Relaxed structures from a DFT study of interstitial N near the interface of amorphous Al2O3 on amorphous InGaZnO4

They can include metastable forms and reference structures, such as a clean host or a free molecule. Learned potentials proposed many of the starting structures, and made any amorphous part.

A periodic cell (Al52Ga20In20NO158Zn20, charge +3), relaxed in r2SCAN:
271
Lattice="11 0 0 0 11 0 0 0 25.6374" pbc="T T T"
O 7.577 9.476 0.238
Ga 8.309 3.733 0.319
O 0.283 9.912 0.256
In 2.593 3.933 0.526
Zn 6.977 0.253 0.683
Zn 3.573 0.511 0.692
O 5.706 7.18 0.673
In 9.419 9.082 1.039
Ga 5.714 5.295 1.064
O 9.003 5.292 1.118
In 3.586 7.493 1.093
O 5.871 3.219 1.182
In 10.967 6.134 1.173
O 1.403 7.714 1.165
O 3.864 5.359 1.383
O 9.104 2.617 1.59
Zn 10.996 2.889 1.642
O 3.352 9.817 1.649
O 3.146 2.172 1.676
O 0.461 0.971 1.763
Zn 1.478 9.647 1.833
O 0.963 4.447 2.188
O 5.831 0.254 2.37
O 8.803 10.613 2.434
Ga 5.752 2.087 2.549
O 9.661 7.544 2.527
O 6.426 5.543 2.851
Zn 8.484 5.81 2.95
Ga 10.375 0.305 3.063
O 4.324 7.692 3.094
Ga 2.845 1.974 3.451
Zn 8.826 2.864 3.461
O 0.413 9.739 3.49
In 4.284 9.87 3.524
O 1.054 6.696 3.725
O 7.137 2.086 3.8
O 4.593 2.675 3.91
Zn 4.974 4.682 3.862
Ga 10.759 7.992 3.94
Ga 1.358 4.86 3.96
In 7.381 10.896 4.075
O 9.448 4.484 4.241
Zn 2.879 7.104 4.218
In 6.075 7.308 4.237
O 2.963 0.374 4.317
O 1.681 2.998 4.392
O 10.12 1.472 4.468
O 6.039 9.37 4.502
O 3.237 5.185 4.567
O 7.988 6.852 4.903
Zn 1.586 10.148 5.028
O 2.949 8.799 5.117
Ga 5.797 2.413 5.422
O 8.798 10.044 5.399
O 6.241 4.222 5.454
Zn 0.091 2.98 5.582
O 10.724 8.168 5.752
O 6.665 0.909 5.929
O 0.885 4.882 5.903
In 8.349 4.964 5.904
O 5.15 6.806 6.111
In 2.806 3.977 6.303
In 9.793 0.528 6.404
In 8.71 8.204 6.465
O 4.254 2.375 6.638
Zn 0.364 6.549 6.655
O 0.858 10.755 6.74
In 3.9 8.239 6.875
Zn 2.821 0.878 6.972
O 9.768 2.624 7.018
Zn 5.711 5.25 7.114
O 1.577 2.47 7.153
O 9.48 6.264 7.247
O 4.195 10.344 7.263
O 1.767 7.681 7.605
O 7.053 8.763 7.603
In 6.4 10.766 7.579
O 7.431 4.474 7.779
Ga 0.849 9.298 7.876
O 4.028 4.61 7.98
O 8.468 0.414 8.068
In 8.094 2.549 8.441
Ga 4.461 2.575 8.556
O 10.179 9.084 8.644
O 6.135 1.807 8.701
In 0.286 3.007 8.706
Zn 8.732 5.512 8.903
O 4.255 8.202 8.979
O 3.395 1.061 9.082
Ga 3.953 10.127 9.159
In 6.396 8.047 9.428
O 2.029 9.712 9.391
O 0.01 1.163 9.638
O 9.479 3.797 9.58
Zn 2.142 7.635 9.573
Ga 4.211 5.244 9.734
O 5.892 5.991 9.677
O 5.785 10.242 9.737
In 9.439 10.879 9.843
O 8.316 7.109 9.892
O 1.68 3.909 9.985
Zn 1.732 0.536 10.062
Ga 9.939 7.92 10.165
O 4.453 3.449 10.279
O 0.42 6.9 10.366
Zn 6.238 1.056 10.546
O 8.165 1.434 10.567
O 3.08 6.361 10.697
Ga 2.886 3.039 11.199
Zn 6.796 5.561 11.326
O 9.747 9.414 11.3
In 1.094 5.278 11.548
In 9.186 2.877 11.586
O 2.275 1.397 11.692
O 6.825 8.695 11.861
O 3.771 9.212 11.943
Ga 4.014 7.305 12.042
O 8.006 4.488 12.214
O 5.425 1.089 12.259
O 10.902 3.572 12.325
O 2.793 4.271 12.527
O 5.413 6.274 12.477
O 8.352 7.319 12.568
Zn 5.248 10.23 12.608
N 7.481 8.123 12.788
O 10.338 0.723 12.867
Ga 10.421 9.833 12.982
Ga 1.102 1.353 13.081
O 0.67 8.504 13.337
Ga 2.485 9.191 13.377
Zn 4.296 4.883 13.505
O 0.524 5.687 13.534
O 3.017 7.33 13.569
Ga 6.01 1.971 13.728
O 7.906 2.256 13.797
O 5.844 3.778 13.841
Al 7.636 4.141 13.916
O 1.678 10.805 13.935
Al 0.075 4.077 14.097
O 1.004 2.591 14.344
O 6.236 10.241 14.302
Al 0.721 7.107 14.475
O 9.318 9.844 14.468
Ga 7.001 8.624 14.619
O 9.381 4.264 14.791
In 9.236 0.996 14.858
O 7.342 5.657 14.939
O 3.185 9.258 15.162
O 5.303 1.521 15.422
O 4.081 5.719 15.378
O 10.129 7.227 15.367
Al 3.589 7.509 15.425
O 5.64 7.637 15.453
Al 8.983 5.896 15.592
Al 1.977 10.43 15.744
O 1.879 6.81 15.757
Al 6.095 0.022 15.917
O 3.021 3.446 15.875
Al 5.79 5.791 15.915
Al 9.764 8.903 15.934
O 0.604 4.309 16.049
Al 1.365 2.563 16.106
Al 2.385 5.097 16.123
O 8.006 8.452 16.19
O 7.793 0.353 16.304
O 2.174 1.032 16.339
O 10.433 1.95 16.314
O 0.376 9.654 16.32
Al 4.552 2.825 16.458
O 5.742 4.137 16.74
Al 9.752 3.547 16.789
O 5.484 9.753 16.959
Al 6.475 8.182 17.133
O 8.909 5.152 17.178
O 8.037 2.853 17.274
O 3.866 7.659 17.364
O 6.591 6.37 17.502
O 2.632 10.152 17.647
Al 7.242 4.402 17.662
Al 7.89 1.207 17.861
O 2.47 5.226 17.888
Al 4.088 9.302 17.922
O 4.247 1.96 17.952
O 1.46 2.598 18.087
Al 0.866 9.585 18.085
Al 2.578 1.071 18.177
Al 2.666 6.877 18.425
O 10.27 3.497 18.561
O 1.313 7.967 18.588
O 10.126 9.096 18.606
O 6.455 0.57 18.66
Al 1.148 4.322 18.723
O 9.326 0.849 18.809
Al 10.878 1.813 18.84
O 6.819 8.501 18.828
O 0.841 0.215 18.865
O 0.09 5.738 18.928
Al 9.442 5.041 19.324
Al 7.217 6.763 19.256
Al 10.667 7.437 19.342
O 7.488 4.736 19.386
O 8.943 6.816 19.443
Al 5.082 1.524 19.504
O 4.534 9.329 19.666
Al 9.449 10.314 19.71
O 3.308 0.863 19.892
Al 6.362 9.977 19.856
O 3.432 6.739 20.005
O 1.89 4.239 20.393
O 5.931 6.374 20.414
O 0.468 1.911 20.543
O 5.974 2.799 20.479
O 7.966 10.251 20.571
Al 0.984 0.171 20.777
Al 6.135 4.608 20.848
Al 4.838 7.756 20.799
O 5.535 0.355 20.898
O 2.067 9.739 20.877
O 9.804 4.666 21.015
Al 3.75 10.461 20.993
Al 2.955 5.474 21.132
O 0.121 7.453 21.055
O 10.439 10.368 21.121
O 6.2 8.789 21.485
Al 1.332 3.004 21.552
O 4.377 4.561 21.681
Al 6.597 1.648 21.848
Al 1.67 8.162 21.822
Al 0.077 5.769 21.893
O 3.617 8.252 22.051
O 1.842 6.282 22.229
Al 7.589 9.619 22.184
O 8.264 2.332 22.273
O 7.191 4.847 22.334
Al 8.864 4.179 22.442
O 2.716 2.432 22.54
O 1.012 0.446 22.581
O 0.496 3.999 22.696
O 3.873 10.919 22.794
Al 10.607 10.23 22.915
O 6.979 0.103 23.039
Al 4.151 3.362 22.963
O 9.062 9.072 23.021
O 9.784 5.921 23.142
O 5.617 2.394 23.156
O 0.769 8.85 23.308
Al 2.481 0.836 23.35
O 5.026 6.43 23.629
Al 6.586 5.762 23.733
Al 4.151 7.903 23.673
Al 9.283 7.455 23.79
Al 5.351 10.819 23.779
Al 8.713 1.708 23.889
O 10.006 0.523 24.22
O 9.334 3.522 24.226
O 7.583 7.166 24.217
O 5.364 9.117 24.28
Al 0.116 3.94 24.374
O 4.076 3.475 24.726
O 2.837 8.048 24.803
O 2.163 0.518 25.007
Al 5.726 2.632 25.039
Al 1.054 8.387 25.037
O 6.716 4.608 25.116
O 7.511 1.947 25.195
O 1.023 5.152 25.247
Al 6.563 8.219 25.225
O 5.213 0.804 25.263
O 10.281 7.654 25.251
O 0.618 2.575 25.368
Al 0.458 0.743 25.522

A periodic cell (Al52Ga20In20NO158Zn20, charge +3), relaxed in r2SCAN:
271
Lattice="11 0 0 0 11 0 0 0 25.6374" pbc="T T T"
Ga 8.301 3.768 0.315
O 7.564 9.493 0.251
O 0.275 9.936 0.268
In 2.585 3.965 0.515
Zn 6.951 0.272 0.691
Zn 3.552 0.549 0.697
O 5.693 7.196 0.669
Ga 5.7 5.316 1.084
O 8.974 5.346 1.097
In 3.579 7.522 1.104
In 9.406 9.108 1.057
O 5.864 3.256 1.187
In 10.949 6.161 1.168
O 1.395 7.736 1.173
O 3.847 5.391 1.377
O 9.099 2.678 1.607
Zn 0 2.927 1.645
O 3.119 2.212 1.676
O 3.338 9.85 1.66
O 0.438 1.004 1.764
Zn 1.461 9.662 1.853
O 0.938 4.505 2.206
O 5.832 0.308 2.392
O 8.789 10.64 2.46
Ga 5.775 2.145 2.575
O 9.639 7.576 2.559
O 6.404 5.59 2.885
Zn 8.453 5.849 2.935
Ga 10.36 0.348 3.072
O 4.301 7.727 3.123
Ga 2.854 2.037 3.462
Zn 8.838 2.924 3.485
O 0.392 9.773 3.512
In 4.273 9.912 3.536
O 7.143 2.15 3.835
O 1.024 6.747 3.789
O 4.597 2.736 3.913
Zn 4.97 4.739 3.943
Ga 1.343 4.903 3.985
Ga 10.72 8.037 3.989
In 7.359 10.944 4.096
O 2.958 0.425 4.311
O 9.376 4.581 4.25
Zn 2.848 7.169 4.26
In 6.036 7.35 4.306
O 1.669 3.045 4.389
O 10.107 1.515 4.483
O 6.017 9.416 4.529
O 3.216 5.247 4.615
O 7.944 6.943 4.999
Zn 1.588 10.212 5.025
O 2.947 8.858 5.17
O 8.75 10.079 5.446
Ga 5.771 2.473 5.463
Zn 0.137 2.97 5.637
O 6.181 4.29 5.553
O 10.691 8.223 5.814
O 6.63 0.948 5.941
O 0.857 4.905 5.927
In 8.287 5.034 5.926
O 5.137 6.851 6.203
In 9.754 0.57 6.419
In 2.806 4.072 6.377
O 4.193 2.404 6.615
In 8.664 8.272 6.558
Zn 0.312 6.561 6.665
O 0.812 10.796 6.728
In 3.871 8.268 6.949
Zn 2.79 0.921 6.984
O 9.777 2.639 7.058
O 1.554 2.523 7.168
Zn 5.718 5.354 7.336
O 9.441 6.342 7.323
O 4.2 10.369 7.316
O 1.741 7.681 7.598
In 6.357 10.845 7.622
O 7.494 4.483 7.81
O 7.071 8.869 7.804
Ga 0.766 9.283 7.794
O 8.444 0.446 8.106
O 4.013 4.574 8.122
In 8.104 2.579 8.472
Ga 4.39 2.651 8.54
O 6.09 1.883 8.632
O 10.106 9.073 8.647
In 0.263 3.008 8.745
Zn 8.766 5.539 8.952
O 3.312 1.115 9.066
O 4.23 8.279 9.093
Ga 3.863 10.186 9.197
O 1.928 9.734 9.297
O 5.952 6.029 9.416
Zn 2.059 7.659 9.568
In 6.352 8.146 9.596
O 10.935 1.191 9.713
O 9.475 3.82 9.674
O 5.653 10.393 9.915
In 9.379 10.888 9.899
O 1.693 3.841 10.012
Ga 4.353 5.226 10.004
Zn 1.657 0.512 10.057
O 8.293 7.076 10.164
Ga 9.949 7.955 10.191
O 0.347 6.83 10.332
O 4.491 3.366 10.351
Zn 6.125 1.356 10.518
O 8.082 1.49 10.553
O 2.992 6.399 10.675
Ga 2.899 2.98 11.227
Zn 6.954 5.671 11.176
O 9.875 9.439 11.349
In 1.094 5.229 11.506
O 2.265 1.337 11.692
In 9.201 2.769 11.681
Ga 4.189 7.445 11.71
O 3.411 9.322 11.723
O 5.142 5.756 11.851
O 5.954 8.335 11.882
Zn 5.126 10.336 12.013
O 5.233 1.248 12.183
O 10.956 3.476 12.327
O 8.135 4.672 12.332
O 2.725 4.223 12.57
O 8.863 7.194 12.736
O 10.242 0.817 12.776
Ga 1.009 1.414 12.989
Ga 10.62 9.894 13.045
N 9.068 6.233 13.252
O 0.79 8.325 13.306
Ga 2.494 9.197 13.324
Zn 4.312 4.841 13.427
O 0.328 5.651 13.47
Ga 5.946 2.009 13.647
O 7.842 2.188 13.603
O 3.934 7.608 13.558
Ga 5.732 8.384 13.777
O 5.914 3.829 13.911
O 1.393 10.712 13.85
Al 7.731 4.078 14.034
O 5.992 10.152 14.029
Al 0.057 3.99 14.123
O 1.025 2.52 14.358
Al 0.595 7.017 14.504
O 9.494 9.92 14.489
In 9.255 1.072 14.827
O 9.389 3.788 14.812
O 7.456 5.635 14.998
O 3.063 9.223 15.126
O 5.337 1.485 15.345
O 4.141 5.671 15.343
Al 3.634 7.482 15.44
O 5.722 7.589 15.428
O 1.981 6.708 15.473
O 10.14 7.211 15.463
Al 6.093 10.904 15.645
Al 1.896 10.4 15.73
O 3.077 3.391 15.841
Al 5.831 5.71 15.893
Al 9.804 8.952 15.924
O 0.655 4.293 15.965
Al 1.408 2.515 16.102
Al 2.441 5.032 16.054
O 7.758 0.277 16.171
Al 8.595 6.493 16.153
O 2.229 0.983 16.29
O 10.511 1.875 16.408
Al 4.597 2.754 16.433
O 8.229 8.273 16.403
O 0.401 9.628 16.384
Al 9.772 3.539 16.673
O 5.766 4.101 16.772
O 5.487 9.742 16.82
Al 6.571 8.275 16.998
O 8.056 2.751 17.212
O 8.915 5.094 17.182
O 3.858 7.643 17.312
O 6.735 6.399 17.378
Al 7.287 4.259 17.671
O 2.671 10.126 17.66
Al 7.868 1.093 17.77
O 2.455 5.233 17.814
O 4.282 1.91 17.928
Al 4.145 9.291 17.887
O 1.514 2.588 18.038
Al 0.915 9.564 18.135
Al 2.607 1.036 18.161
Al 2.695 6.851 18.419
O 10.297 3.493 18.49
O 1.338 7.92 18.56
O 6.463 0.504 18.652
O 9.312 0.789 18.738
Al 10.868 1.785 18.704
Al 1.153 4.298 18.691
O 10.194 9.092 18.684
O 0.87 0.221 18.832
O 6.757 8.5 18.755
O 0.107 5.724 18.932
Al 7.209 6.777 19.19
Al 9.454 5.018 19.272
O 8.941 6.804 19.339
Al 10.679 7.425 19.334
O 7.48 4.703 19.359
Al 5.098 1.489 19.493
O 4.53 9.315 19.647
Al 9.452 10.31 19.716
Al 6.361 9.958 19.843
O 3.321 0.854 19.885
O 3.451 6.715 19.991
O 5.937 6.364 20.35
O 1.902 4.231 20.362
O 0.452 1.932 20.462
O 5.975 2.782 20.464
O 7.965 10.205 20.558
Al 0.969 0.206 20.75
Al 6.139 4.601 20.821
Al 4.843 7.743 20.788
O 5.541 0.333 20.895
O 2.034 9.746 20.851
O 9.778 4.687 20.987
Al 3.735 10.441 20.984
Al 2.951 5.462 21.121
O 0.098 7.461 21.052
O 10.423 10.42 21.13
Al 1.31 2.996 21.514
O 6.204 8.76 21.471
O 4.386 4.564 21.666
Al 6.593 1.642 21.843
Al 1.649 8.177 21.813
Al 0.061 5.774 21.873
O 3.607 8.279 22.026
O 1.834 6.289 22.201
Al 7.581 9.612 22.181
O 8.255 2.34 22.273
O 7.18 4.86 22.318
Al 8.853 4.188 22.424
O 2.706 2.455 22.52
O 1.007 0.492 22.555
O 0.475 3.998 22.667
O 3.86 10.931 22.787
Al 4.149 3.367 22.949
Al 10.603 10.263 22.911
O 6.971 0.102 23.031
O 9.061 9.086 23.023
O 9.782 5.935 23.133
O 5.609 2.39 23.15
Al 2.474 0.862 23.338
O 0.768 8.881 23.305
O 5.02 6.461 23.589
Al 6.573 5.779 23.719
Al 4.14 7.931 23.658
Al 9.278 7.468 23.791
Al 5.34 10.844 23.776
Al 8.709 1.731 23.894
O 10.006 0.547 24.219
O 9.325 3.543 24.22
O 7.575 7.181 24.212
O 5.357 9.137 24.274
Al 0.109 3.958 24.355
O 4.069 3.493 24.713
O 2.831 8.068 24.801
O 2.151 0.541 24.997
Al 5.722 2.659 25.039
Al 1.048 8.416 25.04
O 6.698 4.626 25.105
O 7.506 1.967 25.201
O 1.008 5.172 25.239
Al 6.555 8.236 25.223
O 5.201 0.825 25.267
O 10.274 7.68 25.254
O 0.608 2.602 25.366
Al 0.449 0.769 25.526

A periodic cell (Al52Ga20In20NO158Zn20, charge +3), relaxed in r2SCAN:
271
Lattice="11 0 0 0 11 0 0 0 25.6374" pbc="T T T"
Ga 8.306 3.771 0.316
O 7.572 9.495 0.251
O 0.284 9.938 0.267
In 2.591 3.968 0.514
Zn 6.956 0.274 0.685
Zn 3.559 0.553 0.694
O 5.699 7.197 0.664
Ga 5.707 5.318 1.085
O 8.979 5.35 1.097
In 3.586 7.524 1.103
In 9.415 9.109 1.059
O 5.876 3.258 1.186
In 10.956 6.163 1.167
O 1.402 7.737 1.169
O 3.854 5.393 1.373
O 9.106 2.681 1.607
Zn 0.007 2.929 1.644
O 3.126 2.216 1.671
O 3.351 9.849 1.652
O 0.447 1.006 1.761
Zn 1.474 9.663 1.85
O 0.945 4.508 2.206
O 5.847 0.31 2.388
O 8.806 10.637 2.464
Ga 5.795 2.147 2.576
O 9.655 7.575 2.56
O 6.415 5.59 2.885
Zn 8.465 5.848 2.938
Ga 10.377 0.345 3.075
O 4.313 7.728 3.12
Ga 2.869 2.04 3.458
Zn 8.854 2.922 3.489
O 0.412 9.773 3.513
In 4.292 9.912 3.527
O 7.16 2.147 3.839
O 1.045 6.751 3.789
O 4.614 2.735 3.913
Zn 4.988 4.737 3.951
Ga 1.359 4.906 3.984
Ga 10.738 8.037 3.989
In 7.376 10.943 4.099
O 2.974 0.421 4.293
O 9.389 4.581 4.252
Zn 2.867 7.173 4.269
In 6.049 7.349 4.306
O 1.687 3.048 4.388
O 10.125 1.513 4.483
O 6.035 9.413 4.52
O 3.234 5.248 4.616
O 7.958 6.941 5
Zn 1.614 10.212 5.025
O 2.975 8.861 5.178
O 8.768 10.079 5.448
Ga 5.784 2.468 5.467
Zn 0.154 2.97 5.634
O 6.198 4.285 5.558
O 10.705 8.222 5.814
O 6.634 0.938 5.942
O 0.871 4.907 5.926
In 8.307 5.035 5.931
O 5.157 6.85 6.207
In 9.777 0.566 6.423
In 2.821 4.073 6.377
O 4.206 2.404 6.618
In 8.677 8.274 6.559
Zn 0.327 6.562 6.669
O 0.838 10.796 6.728
Zn 2.805 0.919 7.005
In 3.897 8.27 6.96
O 9.793 2.636 7.051
O 1.571 2.523 7.166
Zn 5.737 5.352 7.339
O 9.455 6.349 7.332
O 4.221 10.367 7.334
O 1.762 7.683 7.597
In 6.377 10.845 7.635
O 7.514 4.488 7.814
O 7.09 8.867 7.817
Ga 0.79 9.287 7.8
O 8.463 0.443 8.105
O 4.028 4.581 8.12
In 8.125 2.579 8.466
Ga 4.41 2.656 8.54
O 6.109 1.888 8.631
In 0.285 3.004 8.744
O 10.133 9.082 8.655
Zn 8.78 5.549 8.965
O 3.334 1.119 9.074
O 4.265 8.274 9.11
Ga 3.89 10.181 9.217
O 1.955 9.729 9.302
O 5.976 6.017 9.43
Zn 2.066 7.651 9.564
In 6.386 8.134 9.615
O 10.959 1.175 9.691
O 9.505 3.827 9.655
O 5.676 10.404 9.931
In 9.392 10.891 9.91
O 1.712 3.846 10.011
Ga 4.359 5.236 10.001
Zn 1.68 0.507 10.06
O 8.315 7.091 10.186
Ga 9.972 7.958 10.191
O 4.511 3.377 10.348
O 0.361 6.822 10.321
Zn 6.144 1.375 10.526
O 8.099 1.494 10.541
O 3.001 6.405 10.678
Ga 2.921 2.978 11.222
Zn 6.952 5.582 11.178
O 9.866 9.428 11.366
In 1.097 5.222 11.51
O 2.269 1.342 11.693
In 9.181 2.818 11.656
Ga 4.203 7.46 11.703
O 3.435 9.344 11.718
O 5.145 5.773 11.857
O 5.975 8.349 11.897
Zn 5.144 10.367 12.02
O 5.235 1.285 12.188
O 10.991 3.411 12.319
O 8.108 4.577 12.279
O 2.735 4.216 12.567
O 9.028 6.878 12.734
O 10.222 0.818 12.771
Ga 0.964 1.49 12.938
Ga 10.649 9.924 13.039
O 0.801 8.332 13.285
Ga 2.498 9.22 13.309
Zn 4.311 4.851 13.42
O 0.309 5.634 13.45
O 7.826 2.181 13.622
N 8.529 7.386 13.565
O 3.924 7.626 13.553
Ga 5.944 2.043 13.66
Ga 5.715 8.407 13.779
O 1.381 10.733 13.827
O 5.919 3.867 13.95
Al 7.754 4.101 13.979
O 5.983 10.173 14.029
Al 0.053 3.994 14.115
O 1.023 2.524 14.365
Al 0.591 7.004 14.452
O 9.485 9.908 14.464
In 9.242 1.086 14.813
O 9.388 3.787 14.799
O 7.492 5.692 14.932
O 3.052 9.238 15.119
O 4.132 5.692 15.337
O 5.334 1.502 15.353
O 10.097 7.227 15.382
Al 3.612 7.494 15.434
O 5.732 7.599 15.42
O 1.956 6.716 15.465
Al 6.09 10.923 15.645
Al 1.88 10.422 15.7
O 3.075 3.404 15.841
Al 5.839 5.716 15.849
Al 9.802 8.978 15.919
O 0.646 4.297 15.973
Al 2.43 5.041 16.048
Al 1.409 2.521 16.1
O 7.763 0.27 16.169
Al 8.567 6.509 16.179
O 2.232 0.989 16.289
O 10.507 1.872 16.404
Al 4.597 2.774 16.433
O 8.246 8.295 16.429
O 0.397 9.637 16.375
Al 9.779 3.541 16.66
O 5.775 4.124 16.757
O 5.484 9.753 16.813
Al 6.573 8.292 16.989
O 8.056 2.747 17.209
O 8.915 5.089 17.159
O 6.774 6.408 17.337
O 3.854 7.652 17.303
Al 7.292 4.253 17.662
O 2.672 10.136 17.664
Al 7.871 1.091 17.767
O 2.455 5.242 17.808
O 4.285 1.93 17.93
Al 4.144 9.3 17.882
O 1.514 2.593 18.035
Al 0.922 9.573 18.129
Al 2.61 1.041 18.158
Al 2.697 6.857 18.414
O 10.294 3.497 18.485
O 1.339 7.925 18.549
O 6.463 0.504 18.645
O 9.312 0.793 18.739
Al 10.867 1.79 18.702
Al 1.154 4.304 18.684
O 6.744 8.494 18.748
O 10.201 9.098 18.681
O 0.869 0.228 18.831
O 0.107 5.729 18.921
Al 7.211 6.776 19.178
O 7.482 4.714 19.345
Al 9.458 5.02 19.269
O 8.944 6.808 19.32
Al 10.684 7.431 19.327
Al 5.102 1.495 19.49
O 4.53 9.32 19.644
Al 9.456 10.314 19.713
Al 6.36 9.959 19.838
O 3.325 0.86 19.881
O 3.452 6.721 19.986
O 5.936 6.366 20.336
O 1.901 4.238 20.357
O 0.452 1.938 20.46
O 5.984 2.787 20.459
O 7.968 10.198 20.549
Al 0.969 0.211 20.748
Al 6.139 4.605 20.819
Al 4.845 7.747 20.782
O 2.035 9.751 20.847
O 5.546 0.338 20.891
O 9.779 4.694 20.984
O 0.102 7.464 21.045
Al 3.737 10.447 20.98
Al 2.952 5.467 21.117
O 10.424 10.426 21.13
Al 1.312 3.002 21.51
O 6.206 8.761 21.466
O 4.387 4.567 21.66
Al 6.598 1.646 21.84
Al 1.652 8.182 21.811
Al 0.065 5.779 21.871
O 3.61 8.283 22.021
O 1.837 6.293 22.198
Al 7.584 9.613 22.176
O 8.261 2.345 22.272
O 7.183 4.866 22.312
Al 8.857 4.194 22.423
O 2.709 2.462 22.517
O 1.012 0.496 22.552
O 0.476 4.003 22.663
O 3.864 10.935 22.782
Al 4.153 3.372 22.947
Al 10.606 10.267 22.91
O 6.974 0.104 23.024
O 9.063 9.089 23.019
O 5.614 2.396 23.146
O 9.784 5.94 23.13
Al 2.479 0.867 23.335
O 0.771 8.884 23.302
O 5.024 6.463 23.579
Al 6.577 5.782 23.717
Al 4.145 7.934 23.654
Al 9.282 7.472 23.791
Al 5.344 10.847 23.772
Al 8.718 1.738 23.893
O 10.012 0.55 24.218
O 9.33 3.548 24.218
O 7.578 7.185 24.21
O 5.364 9.139 24.27
Al 0.115 3.96 24.353
O 4.075 3.496 24.711
O 2.836 8.069 24.797
O 2.158 0.545 24.994
Al 5.729 2.663 25.036
Al 1.054 8.418 25.037
O 6.702 4.627 25.101
O 7.512 1.97 25.198
O 1.014 5.174 25.236
Al 6.562 8.241 25.222
O 5.207 0.829 25.262
O 10.279 7.683 25.253
O 0.612 2.603 25.363
Al 0.456 0.771 25.526
